Calculations on Nb$_9$O$_{21}$(AsO$_4$) (#5) with r2SCAN meta-GGA yield an electron density of states mass of 2.1 m_e, an effective density of conduction states at 300 K of 7.8e+19 per cm³, a distance to the next conduction band of 0.30 eV, a hole mass of 6.2 m_e, a hole density of states mass of 5.9 m_e and an effective density of valence states at 300 K of 3.6e+20 per cm³.
With r2SCAN meta-GGA, we obtain for Cs$_2$VO$_4$H (#36) an electron density of states mass of 5.7 m_e, an effective density of conduction states at 300 K of 3.4e+20 per cm³, a distance to the next conduction band of 0.00 eV, a hole mass of 8.4 m_e, a hole density of states mass of 13 m_e and an effective density of valence states at 300 K of 1.1e+21 per cm³.
With r2SCAN meta-GGA, we obtain for CsTlTiF6 (P312) an electron density of states mass of 44 m_e, an effective density of conduction states at 300 K of 7.2e+21 per cm³, a distance to the next conduction band of 0.00 eV, a hole mass of 8.7 m_e, a hole density of states mass of 12 m_e and an effective density of valence states at 300 K of 1e+21 per cm³.
With r2SCAN+rVV10, we obtain for Cs2CdU3S8 (R3m) an electron density of states mass of 4.5 m_e, an effective density of conduction states at 300 K of 2.4e+20 per cm³, a distance to the next conduction band of its spin of 0.03 eV, a distance to the conduction bottom of the other spin of 0.86 eV, a hole mass of 21 m_e and a hole density of states mass of 10 m_e.
With r2SCAN+rVV10, we obtain for zirconium disulfide (#166) an electron density of states mass of 1.8 m_e, an effective density of conduction states at 300 K of 5.8e+19 per cm³, a distance to the next conduction band of 0.19 eV, a hole mass of 0.88 m_e, a hole density of states mass of 3.1 m_e and an effective density of valence states at 300 K of 1.4e+20 per cm³.
With r2SCAN meta-GGA, we obtain for PbAl2(SeO3)4 (P1) an electron density of states mass of 2.8 m_e, an effective density of conduction states at 300 K of 1.2e+20 per cm³, a distance to the next conduction band of 0.34 eV, a hole mass of 3.4 m_e, a hole density of states mass of 3.7 m_e and an effective density of valence states at 300 K of 1.8e+20 per cm³.
Calculations on KZnVCl$_6$ (#15) with r2SCAN+U+rVV10 yield an electron density of states mass of 12 m_e, an effective density of conduction states at 300 K of 1e+21 per cm³, a distance to the next conduction band of its spin of 0.00 eV, a hole mass of 15 m_e, a hole density of states mass of 11 m_e and an effective density of valence states at 300 K of 9.5e+20 per cm³.
Calculations on samarium disilicate (#14) with r2SCAN meta-GGA yield an electron density of states mass of 2.6 m_e, an effective density of conduction states at 300 K of 1.1e+20 per cm³, a distance to the next conduction band of 0.00 eV, a hole mass of 4.1 m_e, a hole density of states mass of 4.0 m_e and an effective density of valence states at 300 K of 2e+20 per cm³.